{"formula": "wurtzite Al0.67Sc0.33N with Zn on 2.08% of the cation sites and Hf on 2.08% of the cation sites", "case": "stress-free, one quasi-random Al30Sc16HfZnN48 cell, single domain", "xc": "LDA", "remark": "the same calculation in r2SCAN+rVV10 missed its lab check", "piezoelectric coefficient d33 [pm/V]": 37.9, "piezoelectric coefficient d31 [pm/V]": -13.3, "piezoelectric coefficient d15 [pm/V]": -2.5, "thin-film piezoelectric coefficient d33,f along c, substrate-clamped [pm/V]": 16.74}
{"formula": "a-SiO2 (4.1 OH/nm²)", "case": "C atom (in a molecule with no bond to the surface; bonded to 2 H and 2 C; one of 2 alike) of intact adsorbed trimethyl(pyrrolidino)silane, surface concentration Γ = 0.69 nm⁻²", "xc": "PBEsol ΔSCF on r2SCAN+rVV10 geometries", "remark": "not checked against measurements; one small patch, and a learned potential made the glass; the surface is metastable, as it has a lower form; at best metastable, as a reacted form is lower", "core-level C 1s binding-energy shift (relative to C bonded to 2 H and 2 C in gaseous SiMe3(NC4H8)) [eV]": -0.33}
{"formula": "the aqueous cleavage of the Si-N bond of Si(NHSiH3)F2-NHSiH3 (a cluster model of silicon nitride) by HF2⁻", "case": "3 further explicit waters, etchant at 1 mol/L, associative path", "xc": "ωB97M-V/SMD//B3LYP-D4", "remark": "this method missed its lab check", "ΔG of the reactant complex vs. separated reactants (25 °C) [kJ/mol]": 25.7, "ΔG of TS1 for Si-F bond formation at 25 °C with respect to the separate reactants [kJ/mol]": 28.7, "Gibbs free energy of the first intermediate (adduct) relative to the separated reactants at 25 °C [kJ/mol]": -5.6, "ΔG(separated reactants → TS2) at 25 °C with 2 H transfers in TS2 [kJ/mol]": 15.9, "relative free energy at 25 °C of the adduct formed as the second intermediate, with the sum of the isolated reactants set to zero [kJ/mol]": 5.0, "free energy of the Si–F bond-forming transition state TS3 relative to the isolated reactants at 25 °C [kJ/mol]": 16.5}
{"formula": "β-Ga2O3(010), bare", "case": "reaction HfCl4 → HfCl3* + Cl* (dissociative adsorption), slab model with a 1.37 nm² lateral cell", "xc": "transition-state theory on r2SCAN+rVV10", "remark": "this method missed its lab check on barriers", "log10 of the rate constant in s⁻¹ from the adsorbed state at 100 °C": 10.0, "log10 of the rate constant in s⁻¹ from the adsorbed state at 200 °C": 10.6, "log10 of the rate constant in s⁻¹ from the adsorbed state at 300 °C": 10.9, "log10 of the rate constant in s⁻¹ from the adsorbed state at 400 °C": 11.1}
{"formula": "otherwise H-covered 4H-SiC(0001) with bilayer steps", "case": "reaction H(g) + F* → HF(g) (abstraction by a radical) at a surface C atom at a step's edge, a neighbouring C bears H, 2.62 nm² cell", "xc": "transition-state theory on HSE06-D3(BJ)//r2SCAN+rVV10", "remark": "r2SCAN+rVV10 missed its lab check on barriers; a barrierless path may exist", "log10 of the reaction rate per free site in s⁻¹ from the gas at 1 Torr and 1100 °C": 3.1, "log10 of the reaction rate per free site in s⁻¹ from the gas at 1 Torr and 1350 °C": 3.6, "log10 of the reaction rate per free site in s⁻¹ from the gas at 1 Torr and 1600 °C": 3.9}
{"formula": "the reaction CH2OH* → CH2* + OH* on Al/Co-terminated CoAl(110)", "xc": "r2SCAN+rVV10//rev-vdW-DF2", "remark": "not checked against measurements; the slab's lower magnetic state isn't used", "reaction energy for separately adsorbed reactants and products [eV]": -1.18}
{"formula": "glassy In2O3", "case": "O atom (neighbours In at 2.05 Å (which has 4 O), In at 2.12 Å (6 O), In at 2.20 Å (5 O); 2.12 Å from the defect) at an O vacancy (charge +2; the missing O was bonded to 4 In; nearest metals In at 2.2 Å, In at 2.5 Å, In at 2.9 Å, In at 3.0 Å and In at 3.6 Å)", "xc": "LAK on r2SCAN geometries", "remark": "such values missed their lab check; a learned potential made the glass", "C_Q(¹⁷O) [MHz]": -2.31, "asymmetry parameter of the nuclear quadrupole interaction": 0.47}
{"formula": "aqueous conversion of [As(C3H2O4)(OH)4]⁻ (trigonal bipyramidal, singlet, ligand bound by 1 carboxyl O) to [AsO2(C3H3O4)(OH)]⁻ (tetrahedral, singlet, ligand bound by 1 carboxyl O, protonated at carboxyl O)", "case": "balanced by liquid water; ligand, in any protonation state: malonate", "xc": "PBE0-D3(BJ)/SMD//B3LYP-D4 with no outer waters", "remark": "not checked against measurements", "ΔG° at 25 °C [kJ/mol]": 4.9}
{"formula": "3C-SiC (F-43m) with Ga on 0.926% of the C sites (4.5×10²⁰ cm⁻³)", "case": "periodic array of neutral dopants, at the undoped r2SCAN lattice, no spin-orbit coupling", "xc": "r2SCAN", "remark": "not checked against measurements", "Ga-projected weight of the conduction-band edge [%]": 1.0, "Ec(minority spin) − Ec(majority spin) [eV]": 0.005}
{"formula": "diamond-cubic germanium", "sg": "Fd-3m", "case": "interstitial Cu atom (Cu(i)), lowest-energy structure taken separately for each charge", "xc": "DD-r2SCAN", "triply degenerate eigenvalue of the elastic dipole tensor (q = +1, EF = Ev, > 0 for dilatation of the crystal) [eV]": 4.3}
{"formula": "F at the Σ3 symmetric tilt boundary with (111) boundary plane and [1-10] tilt axis in fcc Cu", "case": "0.66 nm² per solute atom", "xc": "r2SCAN", "remark": "only its sign was checked against measurements", "solute-induced change in the work of separation per solute atom in the Rice-Wang model, solute staying where cleavage leaves it (negative = embrittling) [eV]": -1.73, "change in ideal work of separation per area, solute remaining where cleavage leaves it [J/m²]": -0.42}
{"formula": "gas-phase reaction RhCl(PF3)2 → RhCl(PF3) + PF3", "xc": "ωB97M-V//PBE0-D3(BJ)", "remark": "not checked against measurements; unsure, as CCSD(T) disagrees; spin-orbit coupling is treated only roughly; a ground state's spin is unsure", "ΔH_298K of reaction [kJ/mol]": 184.2}
{"formula": "gaseous Ni(CO)3(OH2)⁻", "case": "doublet, in loosely held pieces, anion of: aquatricarbonylnickel", "xc": "ωB97X-D3(BJ)", "Ni-C distance (min.) [Å]": 1.768}
{"formula": "clean (0001) surface of the β polymorph of Si3N4", "case": "band of the N-C stretch of CH3 bonded to N (mixed with the rock of CH3 bonded to C; the higher in wavenumber of 2 such; one mode per cell) at the reacting site after the step Hf(NEtMe)4 → Hf(NEtMe)3* + NEtMe*, computational cell 1.5 nm² in area", "xc": "PBEsol", "remark": "not checked against measurements; the product may have lower forms", "surface-normal component of the infrared intensity per cell [km/mol]": 15}
{"formula": "Cl substitution for Cu at the (101)[010] symmetric tilt GB in CuAl2 (θ phase)", "case": "0.92 nm² per solute atom", "xc": "r2SCAN", "remark": "not checked against measurements; a lower structure of the clean boundary exists; the solute relaxes over 1 Å off that site", "impurity segregation energy at the most favourable site with respect to a substitutional lattice site in bulk CuAl2 (negative = exothermic) [eV]": -1.21}
{"formula": "a-HfO2 (6.7 OH/nm²)", "case": "F atom (bonded to Hf, and to Hf of the surface; one of 3 alike) of intact adsorbed HfF4, surface concentration Γ = 0.84 nm⁻²", "xc": "r2SCAN on r2SCAN+rVV10 geometries", "remark": "one small patch, and a learned potential made the glass", "ground-state Bader charge of F [e]": -0.76, "q_Bader(F) with the core hole (hole charge included) [e]": -0.01, "number of electrons gained by the adsorbate on core-hole formation from Bader analysis, which overestimates the charge transfer": 0.24, "range of initial-state F 1s core-level shifts among like atoms (max − min) [eV]": 0.27}
{"formula": "gas-phase dissociation Si2H5(NiPr2) → SiH3SiH2NCH(CH3)2 + iPr", "case": "parent molecule: (diisopropylamino)disilane", "xc": "B2GP-PLYP-D3(BJ)//ωB97X-D3(BJ)", "remark": "not checked against measurements", "bond dissociation energy at 0 K [eV]": 3.38}
{"formula": "reaction SbOBr⁺(g) → SbBr(g) + O⁺(g)", "xc": "ωB97M-V//ωB97X-D3(BJ)", "remark": "not checked against measurements", "E_diss at 0 K [eV]": 8.35}
{"formula": "V (single atom) / free-standing pristine 1L 1H-MoTe2", "case": "at its final position after adsorption", "xc": "r2SCAN+rVV10", "remark": "this method missed its lab check", "distance from the sheet's mid-plane [Å]": 3.15}
{"formula": "hafnon (hafnium(IV) silicate)", "case": "Hf vacancy (V(Hf)), charge +1, spin 1/2, about C1 symmetry, nucleus: O with 1 Si at 1.63 Å and 2 Hf at 2.12 to 2.33 Å, 2.68 Å from the atom with the most spin", "xc": "PBEsol on HSE06 geometries", "remark": "the state is in doubt", "¹⁷O hyperfine coupling (Axx + Ayy + Azz)/3 [MHz]": -5.87, "axial component of the ¹⁷O hyperfine tensor, (A∥ − A_iso)/2 [MHz]": -9.38, "¹⁷O quadrupole coupling constant [MHz]": 2.59, "net spin within the atom's Voronoi cell [electrons]": 0.057}
{"formula": "reaction AlCpI2* → AlI2* + (Cp)* on Al/Rh-terminated RhAl(110)", "xc": "harmonic transition-state theory on RPBE//rev-vdW-DF2", "remark": "a pose with a barely broken bond is lower; close to its periodic image, so may depend on the cell's size; the barrier may be far too high, as the path may not begin at the reactant's lowest pose; only an estimate, as no saddle converged", "300 °C reverse rate constant per site at unit coverages, log10(k/s⁻¹)": 0.4}
{"formula": "CHNH2(ads) → NH2(ads) + CH(ads) on Mo(321)", "xc": "rev-vdW-DF2", "transition-state C–N bond length for the bond being broken [Å]": 1.93, "absolute value of the transition-state imaginary frequency, frozen slab [cm⁻¹]": 461, "net atomic Bader charges summed over the adsorbate in the transition state [e]": -0.94, "E_ZPE(TS) − E_ZPE(IS) [eV]": -0.10}
{"formula": "the reaction Ni(acac)2(g) + 2/3 Si3H8(g) → NiSi2(s) + 2 CH3C(O)CHCCH2(g) + 5/3 H2(g) + 2 H2O(g)", "case": "acac: acetylacetonate", "xc": "ωB97M(2) with measured sublimation enthalpies and rev-vdW-DF2's formation energy of the solid", "remark": "the same calculation in ωB97M-V missed its lab check", "298 K reaction enthalpy [eV]": 2.03}
{"formula": "clean Ag(111)", "case": "ordered monolayer of the carboxylic acid C19H38O2 (R-COOH → RCOO* + ½ H2, R = octadecyl), packing density 4.63 molecules/nm², 1 per supercell", "xc": "optB88-vdW on rev-vdW-DF2 geometries", "remark": "not checked against measurements", "ΔE_rxn per molecule (vs uncoated surface + gas, negative if favourable) [eV]": -2.42}
{"formula": "an isolated pair of neutral Mn and Rb atoms", "case": "lowest electronic state found, head-on collision, by centre-of-mass energy", "xc": "scalar-relativistic CCSD(T)", "remark": "not checked against measurements; less sure, as one determinant describes the pair poorly", "apsis of the collision at 3 eV [Å]": 2.172, "apsis of the collision at 10 eV [Å]": 1.651}
{"formula": "bare TiN(100) versus methylated amorphous SiO2 (a model of SiOCH), with 2.8 Si-CH3 and 1.4 OH per nm²", "case": "initial uptake of bis(ethylcyclopentadienyl)ruthenium after the inhibitor trimethoxy(phenyl)silane (100 Pa; a full layer wherever it stays), 10 Pa precursor partial pressure", "xc": "transition-state theory on rev-vdW-DF2//r2SCAN+rVV10 (no better than guessing on published processes)", "remark": "this method missed its lab check on sticking probabilities; first steps on ideal surfaces, not a film's selectivity; one patch of a glass that a learned potential made; the limits are for a further step that takes 1 s or no time; the slab may have a lower form; this approach missed its lab check on selectivity; uptake on SiOCH may be too high; uptake on TiN(100) may be too low", "lower-bound log₁₀ uptake-rate ratio, TiN(100)/SiOCH, at 250 °C": 9.2, "lower-bound log₁₀ uptake-rate ratio, TiN(100)/SiOCH, at 350 °C": 7.1, "log10 of the TiN(100)/SiOCH uptake rate ratio, upper limit, at 250 °C": 12.3, "log10 of the TiN(100)/SiOCH uptake rate ratio, upper limit, at 350 °C": 9.7}
{"formula": "gaseous Al(SiH3)Cl", "case": "name: chloro(silyl)aluminium", "xc": "ωB97M-V//ωB97X-D3(BJ)", "Al(3p) character of the hole left by vertical ionisation [%]": 33, "Al(3s) character of the hole left by vertical ionisation [%]": 27, "Si(3p) character of the hole left by vertical ionisation [%]": 15, "Cl(3p) character of the hole left by vertical ionisation [%]": 8, "H(1s) character of the hole left by vertical ionisation [%]": 5, "ionized-orbital character not attributable to occupied free-atom shells (vertical ionization) [%]": 8}
{"formula": "SiClCH2CHCH2* → CH2CHCH2* + SiCl* on Ni-terminated δ-Ni2Si(100) (b < a < c)", "xc": "optB88-vdW//rev-vdW-DF2", "remark": "not checked against measurements", "reaction energy for separately adsorbed reactants and products [eV]": 0.12}
{"formula": "baddeleyite-type (P21/c) Hf0.5Zr0.5O2 with Y substituting 6.25% of the cations, dopant-compensating vacancies on 1.56% of the O sites and additional uncompensated vacancies on 1.56% of the O sites", "case": "zero external stress, random alloy modelled by one Hf15Zr15Y2O62 SQS", "xc": "r2SCAN+rVV10", "remark": "not checked against measurements; a structure wasn't relaxed in its final electronic state", "energy difference from the polar Pca2_1 phase, E − E(Pca2_1) [meV per formula unit]": -23.8}
{"formula": "lone Cu atom on unsupported monolayer 1H-MoS2 with one S vacancy on the upper face, under 6% in-plane biaxial tension", "xc": "rev-vdW-DF2 on r2SCAN+rVV10 geometries", "remark": "not checked against measurements; from below, a trap on the path costs more to leave", "through-sheet diffusion barrier from above, starting at the landing site [eV]": 1.59, "crossing barrier from the lower face to the upper face, with the landed adatom as initial state [eV]": 0.50}
{"formula": "a-InGaZnO4 at a low density of 4.75 g/cm³", "case": "O atom (bonded to 1 In and 3 Zn; 3.70 Å from the defect) at an O vacancy (charge 0; the missing O was bonded to 2 Ga and 1 Zn; nearest metals Ga at 2.1 Å, Ga at 2.4 Å, Zn at 2.6 Å, In at 3.6 Å and In at 3.6 Å)", "xc": "r2SCAN", "remark": "such values missed their lab check; a learned potential made the glass", "C_Q(¹⁷O) [MHz]": 3.68, "asymmetry parameter of the nuclear quadrupole interaction": 0.65}
{"formula": "Si(100)-2×1 with the dangling bond of every dimer atom saturated by one F", "case": "etch step (*Ge)2(*SiF)SiF + HF(g) → (*Ge)(*SiF)SiF2 + *GeH (HF breaking the Si-Ge back bond; Ge in place of two of the site's Si neighbours), simulation box with 1.18 nm² in-plane area", "xc": "r2SCAN+rVV10", "remark": "not checked against measurements", "energy change on adsorption of the intact reactant (negative if bound) [eV]": -0.41, "E(product) − E(separated reactants) [eV]": -0.70}